First-principles data

Ca2Ru3CoGe4 (space group P-4m2) by SG4 => average DOS within approximately ±0.4 eV of the Fermi level 0.582 states/eV per atom
Y3Ir2RhZn3 (space group P-62m), Ir-site Pd, x_Pd = 25% by DFT (r2SCAN) => average DOS within approximately ±0.4 eV of the Fermi level 0.509 states/eV per atom
Nb2Ru (space group P-3m1), neutral missing Nb atom (next to 3 Nb and 5 Ru), 54-atom host supercell by OFR2 => average DOS within approximately ±0.4 eV of the Fermi level 0.632 states/eV per atom
ZrCuGe (space group Pnma) by DFT-LDA => average DOS within approximately ±0.4 eV of the Fermi level 0.448 states/eV per atom
Sc4SbTe3 (space group Cmmm), Sb-site Bi, substituted fraction x = 1/4 by DFT-LDA => average DOS within approximately ±0.4 eV of the Fermi level 0.722 states/eV per atom
TiMo3S2Se6 (space group Cm), S-site P (next to 1 Mo and 2 Ti), substituted fraction x = 1/4 by r²SCAN+D3(BJ) => average DOS within approximately ±0.4 eV of the Fermi level 0.329 states/eV per atom
Na2PdNiO4 (space group P2/m) by DFT (r2SCAN) => average DOS within approximately ±0.4 eV of the Fermi level 0.185 states/eV per atom, spin polarization near EF 21.62 %, max. atomic spin moment ms 1.656 μB
GaAl5 (space group P-3m1), neutral Al-on-Ga antisite defect, 24-atom host supercell by DFT (PBEsol) => average DOS within approximately ±0.4 eV of the Fermi level 0.416 states/eV per atom
Ca2Ni4PAs3 (space group P-4m2), P-site Se, substituted fraction x = 1/4 by SG4 => average DOS within approximately ±0.4 eV of the Fermi level 0.563 states/eV per atom
NbIr8 (space group I4/mmm), neutral Nb-on-Ir antisite defect (next to 11 Ir and 1 Nb), 27-atom host supercell by DFT (r2SCAN) => average DOS within approximately ±0.4 eV of the Fermi level 0.864 states/eV per atom
Fe2B2O5 (space group P-1), neutral O vacancy (site 2 of 5), 36-atom cell by SOGGA11 => average DOS within approximately ±0.4 eV of the Fermi level 0.307 states/eV per atom, spin polarization near EF -85.69 %, net spin magnetic moment per cell 31.93 μB, max. atomic spin moment ms 3.712 μB
Ta2Nb3Fe (space group Cm) by DFT (PBEsol) => average DOS within approximately ±0.4 eV of the Fermi level 0.874 states/eV per atom, spin polarization near EF 1.07 %, G_VRH 62.96 GPa, Young's modulus (Voigt–Reuss–Hill average) 171.2 GPa, highest zone-center phonon frequency of the computed cell 241.2 cm^-1, max. atomic spin moment ms 0.449 μB
Hf3Ti7Ga3Sb3 (space group P-62m), neutral Sb vacancy, 32-atom cell by DFT (r2SCAN) => average DOS within approximately ±0.4 eV of the Fermi level 0.815 states/eV per atom
La5CSe4 (space group I4) by DFT (PBEsol) => average DOS within approximately ±0.4 eV of the Fermi level 0.466 states/eV per atom
Zr2Ti5N7 (space group R-3m) by DFT (r2SCAN) => average DOS within approximately ±0.4 eV of the Fermi level 0.394 states/eV per atom
ScPt2Zn (space group I4/mmm) by hybrid DFT (HSE06) => average DOS within approximately ±0.4 eV of the Fermi level 0.251 states/eV per atom
Ta5Nb3C2N2 (space group P3m1), Sb substituting for Nb (site 1 of 3), 1 in 12 by DFT (PBEsol) => average DOS within approximately ±0.4 eV of the Fermi level 0.383 states/eV per atom
PtAu2Zn (space group I-4m2) by hybrid DFT (HSE06) => average DOS within approximately ±0.4 eV of the Fermi level 0.211 states/eV per atom
WTiSn2S8 (space group C2/m), neutral S-on-Sn antisite defect, 24-atom host supercell by hybrid DFT (HSE06) (remark: doubtful: the cell's symmetry or starting geometry may have kept it from a lower structure) => average DOS within approximately ±0.4 eV of the Fermi level 0.229 states/eV per atom
Mo6PtGa (space group Pm-3), neutral missing Pt atom, 32-atom host supercell by hybrid DFT (HSE06) => average DOS within approximately ±0.4 eV of the Fermi level 0.559 states/eV per atom
Ba2CuAgF12 (space group C2/m) by DFT (PBEsol) => average DOS within approximately ±0.4 eV of the Fermi level 0.522 states/eV per atom, alloy formation enthalpy from the C2/m parent compounds BaAgF6 and BaCuF6 7.143 meV per atom
φ-AgIn2 (space group I4/mcm), In-site Ta, substituted fraction x = 1/16 by r²SCAN+SOC => average DOS within approximately ±0.4 eV of the Fermi level 0.433 states/eV per atom
Mo12PtSi3 (space group Pmmm), neutral missing Mo atom (site 4 of 5), 32-atom host supercell by r²SCAN+SOC => average DOS within approximately ±0.4 eV of the Fermi level 0.603 states/eV per atom
Ag2CuSn (space group Pm) by r²SCAN+D3(BJ) (remark: doubtful) => average DOS within approximately ±0.4 eV of the Fermi level 0.242 states/eV per atom
ZrTiSe4 (space group P2/m), Ti-site Pt, substituted fraction x = 1/4 by hybrid DFT (HSE06) => average DOS within approximately ±0.4 eV of the Fermi level 0.040 states/eV per atom
Ca2AgSi3 (space group Fmmm), Si-site Sn (site 2 of 2), substituted fraction x = 1/12 by HISS => average DOS within approximately ±0.4 eV of the Fermi level 0.132 states/eV per atom
Ti2Mn3Si (space group P63/mmc) by hybrid DFT (HSE06) => average DOS within approximately ±0.4 eV of the Fermi level 0.625 states/eV per atom
PdNi5Te4Se4 (space group Imm2) by DFT (r2SCAN) => average DOS within approximately ±0.4 eV of the Fermi level 0.588 states/eV per atom, alloy formation enthalpy from the F-43m parent compounds PdNi5Se8 and PdNi5Te8 19.02 meV per atom
Ta3W3C2N4 (space group P3m1) by hybrid DFT (HSE06) => average DOS within approximately ±0.4 eV of the Fermi level 0.131 states/eV per atom
Nb5Si4 (space group P63/mcm), neutral missing Si atom (8-fold site), 36-atom host supercell by HISS => average DOS within approximately ±0.4 eV of the Fermi level 0.349 states/eV per atom
RhPdZnGa (space group P4mm), neutral Rh-on-Ga antisite defect, 32-atom host supercell by HISS => average DOS within approximately ±0.4 eV of the Fermi level 0.230 states/eV per atom
Ru2CoAl3 (space group P4/mmm), neutral Ru vacancy, 24-atom cell by DFT (r2SCAN) => average DOS within approximately ±0.4 eV of the Fermi level 0.570 states/eV per atom